Calculated properties

PBE+D3(BJ) run on Al3B5N8 [P3m1] finished: density of states within about 0.4 eV of the Fermi level = 0.175 states/eV per atom
GGA-PBEsol run on Ga2Pb [P-3m1] finished: formation energy = 0.1 eV/atom
GGA-PBEsol run on SnSi4Ge5 [Imm2], (001)-plane biaxial strain: +2% finished: volume = 23 Å³/atom
PET-MAD-S 1.6 (machine-learned potential) run on Hf3MoC4 [R-3m] finished: elastic constant C44 = 192.7 GPa, Poisson's ratio (Hill average) = 0.220, longitudinal speed of sound in a polycrystal = 6.285 km/s, transverse speed of sound in a polycrystal = 3.764 km/s, elastic Debye temperature = 544.4 K